r²SCAN gives a substitutional chlorine impurity at the fluorine site (Cl_{F}) (next to 2 Co) in weberite-type AlCoAg2F7 (1 of 28 replaced) (remark: doubtful: two programs disagree under PBEsol) a ΔE_sub of 1.67 eV.

r²SCAN predicts that the (100) surface of SnGeTe2 (Fdd2) (6.5 Å film) (remark: doubtful) has a work function Φ of 4.66 eV.

HSE06 gives the (10-10) surface plane of CdO (P6_3/mmc, #194) (slab thickness = 10.0 Å) an electron affinity χ of 4.37 eV.

MN15 gives AgLiSb2O4 (Pm, #6) a calculated band gap Eg of 4.77 eV.

r²SCAN predicts that a substitutional gallium impurity at the beryllium site (Ga_{Be}) in Be2LiNaP2 (P-3m1, #164) (1 of 8 replaced) has a calculated maximum gap around the Fermi energy of 1.492 eV and a calculated occupied-unoccupied gap of 0.000 eV.

GGA-PBEsol gives Rh2NiPt2Co2 (Pm, #6) a formation energy of 0.06 eV per atom.

r2SCAN+D3(BJ)-ATM predicts that the (110) surface plane of CaLi2Ge (Fm-3m, #225) (slab thickness = 6.9 Å) has a specific surface energy of 1.01 J/m2.

r2SCAN+rVV10 gives a neutral Ba vacancy in Ba2SrReO6 (C2/m) (30-atom cell) a density of electronic states g(E) within roughly 0.4 eV on either side of the Fermi level of 0.374 states/eV per atom.

GGA-PBEsol gives a neutral Si vacancy (site 2 of 2) in a sheet of SiAs2 (48-atom cell) an electron affinity χ of 4.74 eV.

r2SCAN+rVV10 gives the (001) surface of CaCrO3 (Pnma) (7.8 Å film) (remark: not the ground state) a magnetization M of 0.40 μB/atom.

DD-r2SCANH predicts that a neutral cesium self-interstitial (Cs_{i}) in Cs2SeCl6 (Fm-3m, #225) (cell size N_atoms = 36) has a calculated occupied-unoccupied gap of 3.091 eV, a total spin moment per cell of 1 μB and a highest spin magnetic moment among all atomic sites of 0.446 μB.

HISS gives a (100) thin film of SnRu2Mg2 (≈10-Å-thick layer with the outermost Mg substituted by Cd, indices in the ordered crystal's lattice basis) a calculated band gap Eg of 0.00 eV.